Computed values

1. Sc₆Mg₂CO in #225: DFT (r2SCAN) enthalpy of formation -0.89 eV/atom
2. VW₃(PO₄)₆ in #1: r2SCAN+U shifted to the HSE06 gap RI at 589 nm (vibration direction 29° from b) 1.89, refractive index at 589 nm in a direction 58° from the a axis 1.95, 589 nm index of refraction with vibration direction nearly normal to (001) 2.07